Computed values

Compound, Symmetry, System, measured, Theory, Remark, me* [m_0]
LaSH, P-6m2, at 9 GPa, -, DFT-r2SCAN, -, 0.38
Rb2MgCdF6, Fm-3m, -1% biaxial strain in the (001) plane, -, HLE16, -, 0.81
zinc blende cadmium monosulfide, F-43m, -, CdS (P63mc): electron mass 0.21 m_e (average weighted mass), v2-sregTM, -, 0.14
lead(II) carbonate, Pmmn, -, -, LMBJ, -, 0.94
PbNiC2O6, R-3m, -, -, DFT-r2SCAN, doubtful, 1.80
NiPdSn2S6, Cm, on the lattice of PdPtSn2S6, -, r²SCAN+rVV10, -, 0.49
HfNF, R-3m, -, -, DFT-HSE06, doubtful: two programs disagree under PBEsol, 0.88
YIn2Ga2N5, Immm, -, -, DFT-PBEsol, -, 0.11
RaAg2SiS4, I222, +2.4% shear strain between [010] and [001], -, DFT-r2SCAN, -, 0.28
C17H22B10, P-1, at 2 GPa, -, HSE06+D3(BJ), -, 3.21
zinc telluride, P6422, -1% biaxial strain in the (10-10) plane, unstrained ZnTe (F-43m): electron mass 0.12 m_e (average weighted mass), TASK, doubtful, 0.11
InGa5P2As4, Pm, -1.2% biaxial strain in the (001) plane, -, DFT-PBEsol, -, 0.05
InAl2As2Sb, Cm, on the lattice of InAl2P2Sb, -, mBEEF, doubtful, 0.35
Mg2SiGeO6, P1, -, -, DFT-r2SCAN, -, 0.44
Ge2H12B2N2, P21/c, at 1 GPa, -, DFT (LDA), -, 0.61
K2PdHg2Cl8, C2/m, -, -, DFT-r2SCAN, doubtful, 1.68
ordered Mg0.4Hg0.6Te, I-4m2, -0.8% biaxial strain in the (001) plane, -, DFT-r2SCAN, -, 0.07
Mg2SiSe4, P-3m1, -, -, DFT-PBEsol, -, 0.19
BeZn2Se2Te, P3m1, "+2.25% biaxial strain in the (10-10) plane, other dimensions held", -, DFT-r2SCAN, -, 0.15
C4H8N3O4As, P1, on the lattice of C4H8N3O4P, -, r²SCAN+D3(BJ), doubtful: two programs disagree under rVV10, 5.00
C2H6Br5SeTa, Cmc21, -0.8% biaxial strain in the (100) plane, -, r²SCAN+D3(BJ), doubtful, 3.72
C10H14O4Pt, P-1, -1% biaxial strain in the (001) plane, -, r²SCAN+rVV10, -, 2.38
trimagnesium dinitride, P-3m1, +1.5% biaxial strain in the (11-20) plane, -, DFT-HSE06, -, 0.20
C18H4Cl4P4S4, P-1, -, -, rVV10, "doubtful: the cells may differ in a second way, such as a distortion that only some of them made, so their differences needn't come from the stated change", 2.82